| compound | symmetry | functional | remark | result |
|---|---|---|---|---|
| MgTi | P4/nmm, no. 129 | r²SCAN | the magnetic order is undecided | magnetization M 0.13 μB/atom |
| Ca$_3$VN$_3$ | Cmcm, no. 63 | a search for hops corrected in HSE06 (with a learned potential, which alone relaxed some or all structures) | here with no correction for the supercell's size | HSE06 migration barrier of interstitial Cu along the lowest-energy path 0.611 eV |